Simulation summary

tetragonal SiTiZr (I4/mmm, no. 139), (001)-oriented surface, 22.0 Å film by r2SCAN -> density of states within about 0.2 eV of the Fermi level 1.007 states/eV per atom
tetragonal Ba2NiO4 (I4/mmm, no. 139), (001)-oriented surface, 19.3 Å film by HSE06 (remark: doubtful: the average over energy may be far from the value at the Fermi level itself, and can even change the other way) -> density of states within about 0.2 eV of the Fermi level 0.330 states/eV per atom
CaYPt2 (Fm-3m), (110) surface, 4.9 Å film by r2SCAN+SOC (remark: doubtful) -> density of states within about 0.2 eV of the Fermi level 0.639 states/eV per atom
BaPb3 (R-3m), (0001) surface, 22.9 Å film by HSE06 -> density of states within about 0.2 eV of the Fermi level 0.397 states/eV per atom